DFT results

Q: What does hybrid DFT (HSE06) give for LiCaCuSn2Te4 (R3m, #160)?
A: The theoretical band gap is 1.20 eV.

Task: estimate the r2SCAN+rVV10 result for lithium aluminum selenide (P-4m2, #115).
Answer: bulk modulus 46 GPa

Q: What does r2SCAN+rVV10 give for W4Mo3Te6S8 (P-6)?
A: The net moment is 0.00 μB per atom.

Q: What does DFT (r2SCAN) give for Tm3S2 (P-3m1) (remark: 4f moments left out; the magnetic order is undecided)?
A: The largest atomic moment is 0.08 μB, the magnetisation is 0.04 T, the size of the spin polarisation at Fermi level is 27 % and the lead of parallel spins over the best other order is 2 meV per magnetic atom.